Compound	Case	Theory	Remark	Result
film of Cr$_{3}$Si on GaAs(001)	-	r2SCAN with HSE06 band edges	this method failed a lab check: a barrier's change between two contacts on one III–V crystal; this method failed a lab check: a barrier's change between two nitrides or other such compounds on Si or Ge	Schottky barrier to the conduction band 0.52 eV; Schottky barrier to the valence band 0.71 eV
film of TiAl on 3C-SiC(110)	-	r2SCAN meta-GGA	-	specific interfacial energy 1.88 J/m^2
Cr$_{3}$Ru deposited on a-HfO$_{2}$	-	r2SCAN meta-GGA	a learned potential made the glass; this method failed a lab check: effective work function on HfO₂	eWF 4.028 eV
P63/mmc InSe(0001) on P-3m1 SnS2(0001)	-	r2SCAN+rVV10 with HSE06 band edges	-	VBO (InSe − SnS$_{2}$) 1.58 eV; CBO (InSe − SnS$_{2}$) 0.42 eV
cubic Pd(100) deposited on triclinic Nb$_{2}$Se$_{9}$(001)	-	r2SCAN+rVV10	-	shortest nearest-neighbor distance across the interface 2.37 Å; interface dipole potential step ΔV -0.28 eV
Al0.8125Ga0.1875As0.125Sb0.875/In0.8125Ga0.1875As0.5Sb0.5 on AlSb(001)	-	HSE06+SOC	-	CBO (In$_{0.8125}$Ga$_{0.1875}$As$_{0.5}$Sb$_{0.5}$ − Al$_{0.8125}$Ga$_{0.1875}$As$_{0.125}$Sb$_{0.875}$) -1.012 eV; VBO (Al$_{0.8125}$Ga$_{0.1875}$As$_{0.125}$Sb$_{0.875}$ − In$_{0.8125}$Ga$_{0.1875}$As$_{0.5}$Sb$_{0.5}$) -0.184 eV; computed band gap of Al$_{0.8125}$Ga$_{0.1875}$As$_{0.125}$Sb$_{0.875}$ 1.321 eV; computed band gap of In$_{0.8125}$Ga$_{0.1875}$As$_{0.5}$Sb$_{0.5}$ 0.125 eV
cubic MgO(100)/cubic KHgF$_{3}$(100)	-	r2SCAN+rVV10 with HSE06 band edges	-	VBO (MgO − KHgF$_{3}$) 0.96 eV; CBO (MgO − KHgF$_{3}$) 5.48 eV
cubic PrMg(110) contact to orthorhombic Bi$_{2}$Al$_{4}$O$_{9}$(010)	-	r2SCAN+rVV10 with HSE06 band edges	this method failed a lab check: a barrier's change between two metals on one substrate; 4f levels left out	Schottky barrier to the conduction band -0.17 eV; Schottky barrier to the valence band 4.02 eV
Cd0.4375Mg0.5625S0.4375Se0.5625/In0.6875Ga0.3125As on Cd0.125Mg0.875Se(110)	-	HSE06+SOC	-	VBO (Cd$_{0.4375}$Mg$_{0.5625}$S$_{0.4375}$Se$_{0.5625}$ − In$_{0.6875}$Ga$_{0.3125}$As) -1.528 eV; computed band gap of Cd$_{0.4375}$Mg$_{0.5625}$S$_{0.4375}$Se$_{0.5625}$ 2.645 eV; computed band gap of In$_{0.6875}$Ga$_{0.3125}$As 0.445 eV
Ge0.25Si0.75/Ge0.03125Si0.96875 interface on Ge0.25Si0.75(110)	-	HSE06+SOC	-	CBO (Ge0.03125Si0.96875 − Ge0.25Si0.75) -0.118 eV; VBO (Ge0.25Si0.75 − Ge0.03125Si0.96875) 0.138 eV; computed band gap of Ge0.25Si0.75 1.035 eV; computed band gap of Ge0.03125Si0.96875 1.056 eV
crystalline Hf$_{3}$Au deposited on a-Al$_{2}$O$_{3}$	-	r2SCAN meta-GGA	a learned potential made the glass	vacuum work function of the electrode cleaved from the insulator 3.776 eV; unrelaxed work of adhesion 3.699 J/m^2
film of MoN on AlP(110)	-	r2SCAN with HSE06 band edges	this method failed a lab check: a barrier's change between two contacts on one III–V crystal; this method failed a lab check: a barrier's change between two nitrides or other such compounds on Si or Ge	Schottky barrier to the conduction band 0.77 eV; Schottky barrier to the valence band 1.49 eV
Si$_{0.75}$Ge$_{0.25}$/Si(110) heterojunction with B on an interfacial Ge or Si site	incorporated dose: 1.19x10^14 at/cm2	HSE06 hybrid DFT	the alloy is an ordered stand-in	E$_{seg}$ (from bulk Si) -0.13 eV; segregation energy from bulk Si$_{0.75}$Ge$_{0.25}$ 0.05 eV; transfer energy from bulk Si to bulk Si$_{0.75}$Ge$_{0.25}$ -0.18 eV
CoAl on Si(111)	-	r2SCAN with HSE06 band edges	this method failed its lab check	Schottky barrier to the conduction band 0.40 eV; Schottky barrier to the valence band 0.71 eV
film of Zr$_{2}$Ga on AlGaN$_{2}$(10-10)	-	r2SCAN with HSE06 band edges	this method failed its lab check	Schottky barrier to the conduction band 1.51 eV; Schottky barrier to the valence band 2.67 eV
amorphous LaTaO4 on monolayer MoSe2	-	r2SCAN with hybrid band edges	a learned potential made the glass; this method failed its lab check	conduction band offset (LaTaO$_{4}$ relative to MoSe$_{2}$) 2.312 eV; valence band offset (hole barrier) 1.686 eV